Simulation summary

TiRh7 (Fm-3m) / r2SCAN+rVV10 / enthalpy of formation -0.35 eV atom⁻¹
Fr2AsIBr4 (I4mm) / PET-MAD-S 1.6 (machine-learned potential) / enthalpy of formation -1.35 eV atom⁻¹